DFT results

According to r²SCAN, Sc3TiTa4C8 in R-3m has a rigidity modulus of 202 GPa and a Young's modulus E of 481 GPa.

According to r²SCAN, CaPb2MgO6 in R3 has a rigidity modulus of 55 GPa and a Young's modulus E of 144 GPa.

According to r2SCAN+rVV10, ordered WTe0.5S1.5 in P63/mmc has a rigidity modulus of 36 GPa and a Young's modulus E of 88 GPa.

At the r2SCAN+D4 level, PtGa3Te in R-3m shows a rigidity modulus of 23 GPa and a Young's modulus E of 59 GPa.